Calculated properties

1. OH-terminated α-cristobalite SiO2(101) with 4.9 OH nm⁻² as single silanols, reaction Ta-O-H* + AlMe3 → Ta-O-AlMe2* + CH4 (next cycle's ligand exchange; following O-H* + TaCl5 → O-TaCl4* + HCl and then O-TaCl4* + H2O → O-TaCl3(OH)* + HCl and then O-TaCl3(OH)* + H2O → O-TaCl2(OH)2* + HCl and then O-TaCl2(OH)2* + H2O → O-TaCl(OH)3* + HCl and then O-TaCl(OH)3* + H2O → O-Ta(OH)4* + HCl; the grafted Ta is bonded to one O and one OH of the surface), 1.63 nm² cell: r²SCAN+rVV10 (remark: charges from the smooth valence density) QTAIM charge on the reacting O atom at the transition state -1.34 e, QTAIM charge on the reacting H atom at the transition state 0.54 e, QTAIM charge on the reacting Al atom at the transition state 2.32 e, QTAIM charge on the reacting C atom at the transition state -0.59 e